DFT results

PET-MAD-S 1.6 (machine-learned potential) predicts that ordered PbGe0.75Sn0.25 (space group R3m, rhombohedral) has a G_VRH of 16.42 GPa, a Young's modulus (Voigt–Reuss–Hill average) of 43.64 GPa, an elastic tensor component C11 of 67.73 GPa, an elastic tensor component C12 of 31.47 GPa, an elastic tensor component C13 of 28.01 GPa and an elastic tensor component C33 of 71.49 GPa.
PET-OMAD-S (machine-learned potential) predicts that WRe3B8 (space group Imm2, orthorhombic) has a minimum optical phonon frequency ω_min at the Γ point (imaginary modes negative) of 144.3 cm^-1.
PBE gives Sr2GaTaO6 (space group I4/m) (-1% biaxial strain in the (001) plane) a strain perpendicular to the (001) plane of 0.952 %.
PBE gives L21 NbRu2Al (under an applied pressure of 3 GPa) a computed band-gap energy of 0.00 eV.
PBE+D3(BJ) gives 2H-gallium antimonide an atomic volume of 28.8 Å³/atom.
r²SCAN gives KLaTi2O6 (space group P4/mmm, tetragonal) a ρ_calc of 5.133 g/cm3, an average distance from each atom to its closest neighbor of 2.101 Å, an a of 3.906 Å, a unit-cell edge length c of 7.840 Å and a mean bond length between the Ti site and its 6 nearest neighbours of 1.963 Å.
PET-MAD-S 1.6 (machine-learned potential) gives c-silicon an empirical Vickers hardness estimate of 8.457 GPa, a speed of sound (longitudinal, polycrystalline) of 8.355 km s⁻¹, a transverse wave speed cT in a polycrystalline solid of 4.923 km s⁻¹ and a ΘD (elastic) of 596.6 K. In the lab, it shows a microindentation hardness of 1150 kgf/mm², a longitudinal speed of sound of 9.04 km/s, a transverse speed of sound of 5420 m/s (average value) and a Debye temperature of 645 K (cubic, single crystal).
r²SCAN gives EuSrHfZrO6 (space group F-43m, cubic) (under an applied pressure of 2 GPa) a total magnetic moment per atom of 0.70 μB/atom.